Simulation summary

| crystal | space group | system | functional | remark | initial-state O 1s BE shift vs. pristine bulk (one atom at 1.4 Å from the defect center, lower-valued of 2 distinct environments there) [eV] | O 1s BE shift vs. defect-free bulk in the initial-state approximation (single atom 1.4 Å from the defect centre, higher-valued of 2 environments at this distance) [eV] | initial-state O 1s core-level shift ΔE<sub>B</sub> with respect to the perfect crystal for the atom at 2.3 Å from the defect centre [eV] | initial-state O 1s core-level shift ΔE<sub>B</sub> with respect to the perfect crystal for the atom at 2.6 Å from the defect centre [eV] | initial-state O 1s core-level shift ΔE<sub>B</sub> with respect to the perfect crystal for the atom at 2.8 Å from the defect centre [eV] | initial-state O 1s core-level shift ΔE<sub>B</sub> with respect to the perfect crystal for the atom at 3.0 Å from the defect centre [eV] |
|---|---|---|---|---|---|---|---|---|---|---|
| monoclinic HfO2 | P21/c | Lu on Hf's site next to interstitial Cu, charge +2 | r2SCAN meta-GGA | such values missed their lab check | 1.55 | 1.65 | 0.25 | 0.09 | 0.25 | 0.50 |